Simulation summary

Compound; Space group; System; measured; Functional; Theoretical minimum vertical band gap [eV]
Si₃Ge₂Sn; P3m1, trigonal; -; -; HSE06 hybrid DFT; 0.289
Mg₅ZnO₆; P3̄m1, trigonal; (0001) plane strained biaxially by +0.75%; -; revM11; 11.41
SrTiO₃; P2₁/m, monoclinic; uniaxial strain ∥ [001]: +3%; unstrained SrTiO3 (cubic perovskite): smallest direct gap = 3.75 eV (Γ-Γ); HISS; 6.696
CdAlSbSe; R3m, rhombohedral; -; -; MS2; 0.952